Simulation summary

[r²SCAN+rVV10] monoclinic hafnia, +2.4% (001) biaxial strain, out-of-plane dimension fixed: orientationally averaged effective hole mass (harmonic average) = 2.296 m_e
[DFT (PBEsol)] high-temperature clinoenstatite (MgSiO3) [C2/c], -2% uniaxial strain along [010]: orientationally averaged effective hole mass (harmonic average) = 3.247 m_e, E_strained − E_unstrained = 1.794 meV/atom, uniaxial stress (+ tensile, − compressive) = -2.449 GPa
[DFT (PBEsol)] Cd4SeTe3 [#25]: orientationally averaged effective hole mass (harmonic average) = 0.134 m_e
[DFT (PBEsol)] AlIn4GaTe3Se3, sheet, -0.75% biaxial strain in its plane (remark: doubtful): orientationally averaged effective hole mass (harmonic average) = 2.957 m_e